Computed values

Formula  System  Functional  Remark  As–N stretching force constant for the 6 nearest N neighbors [eV/Å²]
β-Si3N4  point defect As(i), charge +2, 1 unpaired electron  DFT-HSE06  rough, as an atom is too loosely held to be harmonic  -1.6